Y2GaSi2 (space group Immm), (100) surface, 8.0 Å film
functional: DFT-HSE06
work function: 3.58 eV

ordered Mg0.5Zn0.5Se (space group P1, #1), Ga_Zn (site 2 of 3), 1 in 6
functional: LAK
theoretical widest gap near the Fermi level: 1.944 eV
theoretical gap between filled and empty levels: 0.000 eV

Fe8Co7Ni intermetallic (space group I4/mmm, #139), neutral Ni_Co (site 3 of 4), 32-atom cell
functional: DFT-r2SCAN
density of states within about 0.4 eV of the Fermi level: 0.627 states/eV per atom
spin polarisation near the Fermi level: -57.85 %
net spin moment of the cell: 74.38 μB
largest spin moment on one atom: 3.111 μB

NbS6Te2W3 (space group P3m1, #156), Cl_S (site 2 of 6), 1 in 18
functional: HSE06+D3(BJ)
substitution energy: 0.53 eV

β-NOTa (space group P2_1/c, #14), P_N, 1 in 16
functional: DFT-r2SCAN
remark: doubtful: the cell isn't fully relaxed
substitution energy: 4.81 eV

SrY3Zn4 intermetallic (space group P4/mmm, #123), Zr_Sr, 1 in 4
functional: DFT-r2SCAN
density of states within about 0.4 eV of the Fermi level: 0.718 states/eV per atom

MnFe3Ni2 intermetallic (space group C2/m, #12)
functional: DFT-PBEsol
remark: doubtful; without LO-TO splitting
top optical phonon: 310 cm⁻¹

Re2STe3 (space group P-1)
functional: vdW-DF
theoretical band gap: 0.50 eV

FeCo4Ni8 (space group C2/m), (110) surface, 9.5 Å film
functional: BEEF-vdW
density of states within about 0.2 eV of the Fermi level: 1.205 states/eV per atom
spin polarisation near the Fermi level: -76.33 %
largest spin moment on one atom: 2.779 μB

ordered Al0.5In1.5O3 (space group Cm, #8)
functional: DFT-PBEsol
theoretical band gap: 1.10 eV

As3GeHg2PSn (space group P1, #1)
functional: AM05
remark: doubtful: it includes the strain energy of another functional's geometry
energy of formation: -0.09 eV per atom

MnCoPtAl intermetallic (space group F-43m, #216), (1 1 0) surface plane, 4.2 Å film
functional: LDA (VWN)
net moment: 1.21 μB per atom

calcium magnesium copper phosphide CaMgCu2P2 (space group P-3m1, #164), neutral P_i, 24-atom cell, from the pure elements
functional: r²SCAN+rVV10
defect formation energy: 2.12 eV

Sc2ZnAl3 (space group P63/mmc), (10-10) surface, 13.8 Å film
functional: DFT-r2SCAN
mean distance to the nearest neighbour: 2.761 Å
distance between the film's outermost nuclei: 12.68 Å
shortest distance between two atoms: 2.502 Å

potassium sodium phosphide KNa2P (space group Pmmn, #59), (0 1 0) surface plane, 16.0 Å film
functional: PBEsol+D3(BJ)-ATM
electron affinity: 2.13 eV

Zn3Se2Te (space group P3m1), Br substituting for Se (site 1 of 2), 1 in 8
functional: PET-OMat-S (machine-learned potential)
substitution energy: 0.74 eV

lanthanum ruthenium cobalt boride LaRuCoB2 (space group I-4m2, #119)
functional: MACE-MPA-0 (machine-learned potential)
lowest optical phonon at the zone centre (negative if imaginary): 80.81 cm⁻¹

lanthanum sesquisulfide (space group R-3c, #167)
functional: DFT-r2SCAN
theoretical band gap: 3.07 eV
experiment: La2S3 (phase not stated): band gap 2.91 eV

SrCaZr2O6 (space group I-42m)
functional: DFT-HSE06
density: 5.001 g/cm³
mean distance to the nearest neighbour: 2.174 Å
mean distance from Sr to its 8 nearest neighbours: 2.740 Å
mean distance from Ca to its 8 nearest neighbours: 2.660 Å

potassium sodium copper fluoride K2NaCuF6 (space group Fm-3m, #225), Hg_Cu, 1 in 4
functional: optB88-vdW
net spin moment of the cell: 7 μB
largest spin moment on one atom: 1.045 μB

Zr4FeCu3 (space group P4/mmm), neutral Fe vacancy, 32-atom cell
functional: DFT-r2SCAN
density of states within about 0.4 eV of the Fermi level: 0.813 states/eV per atom
spin polarisation near the Fermi level: -3.75 %
net spin moment of the cell: 6.047 μB
largest spin moment on one atom: 1.936 μB

PS3Se4Y8 (space group R-3m, #166), neutral Se_i, 32-atom cell
functional: DFT-r2SCAN
largest shift of a host atom: 0.512 Å

F2O6P2Ti (space group P-3m1, #164), two-dimensional crystal, 1 layer
functional: r²SCAN+D3(BJ)
electron affinity: 5.33 eV

C6N6NaPtRb (space group P312, #149)
functional: SevenNet-l3i5+D3(BJ) (machine-learned potential)
volume: 19.9 Å³ per atom

Si4SOSe6 (space group Cm)
functional: rVV10
theoretical band gap: 1.61 eV

ordered In0.8Ga0.2P (space group I-4, #82), neutral V_In, 30-atom cell
functional: DFT-HSE06
theoretical widest gap near the Fermi level: 0.701 eV
theoretical gap between filled and empty levels: 0.418 eV
net spin moment of the cell: 3 μB
largest spin moment on one atom: 0.438 μB
experiment: undoped In0.8Ga0.2P (alloy, F-43m): band gap 1.54 eV (single crystal, 300 K, direct, absorption)

rubidium calcium zinc selenide Rb2CaZn2Se4 (space group C2/m, #12)
functional: DSH
theoretical band gap: 3.58 eV

YSc2AlO6 (space group R3), In substituting for Al, 1 in 4
functional: r²SCAN0
theoretical widest gap near the Fermi level: 7.312 eV
theoretical gap between filled and empty levels: 7.312 eV

iridium germanide IrGe4 (space group P3_121, #152)
functional: r²SCAN-L
density of states within about 0.4 eV of the Fermi level: 0.233 states/eV per atom

Sc3ZnAl3Ge2 (space group P31m)
functional: rev-vdW-DF2
density of states within about 0.4 eV of the Fermi level: 0.476 states/eV per atom

Ta2VFe3 intermetallic (space group R-3m, #166), Mn_V, 1 in 4
functional: DFT-PBEsol
substitution energy: 0.24 eV

Ta3NbIr5 intermetallic (space group Imm2, #44)
functional: DFT-PBEsol
volume: 15.6 Å³ per atom